Simulation summary

Formula & Space group & System & Method & Remark & Result \\
\hline
FeKO$_2$ & I$\bar{4}$2d & rubidium incorporated on the potassium sublattice, 1 out of 8 & DFT-PBEsol & - & net spin moment of the cell 0.000 μB; largest spin moment on one atom 3.235 μB \\
GaAlSb2 & P-4m2, no. 115 & neutral vacant gallium site (Va_Ga) (site 2 of 2), 48-atom cell & DFT-HSE06 & - & calculated widest gap near the Fermi level 0.906 eV; calculated gap between filled and empty levels 0.000 eV \\
Ba4SbBr5 & C2/m & - & mBEEF & - & calculated band gap 2.19 eV \\
Mn2ZnC & R3m, no. 160 & - & DFT-HSE06 & - & density of states within about 0.2 eV of the Fermi level 0.235 states/eV per atom; spin polarisation near the Fermi level -12.67 %; largest spin moment on one atom 2.816 μB \\
GeSnC3 & Imm2 & - & PET-MAD-S 1.6 (machine-learned potential) & - & energy of formation 1.10 eV/atom \\
SnGe15 & R3m, no. 160 & neutral vacant germanium site (Va_Ge) (site 2 of 15), 48-atom cell, Sn-rich & DFT (LDA) & doubtful: it includes the strain energy of another functional's geometry & defect formation energy 2.86 eV \\
Cr3Ni & Pm-3n, no. 223 & - & r2SCAN+rVV10 & - & density of states within about 0.4 eV of the Fermi level 1.335 states/eV per atom \\
YCo4Al & P-6m2, no. 187 & rhodium atom occupying a cobalt lattice site (Rh_Co) (6-fold site), 1 in 24 & PBEsol+DMFT & - & largest lasting moment of a d shell in the paramagnet 0.647 μB; largest instantaneous moment of a d shell 1.577 μB \\